{"compound": "LiDySn", "space_group": "P63mc", "method": "r2SCAN meta-GGA", "real part of the dielectric constant at a wavelength of 633 nm": 1.9, "Im(ε) at 633 nm": 23}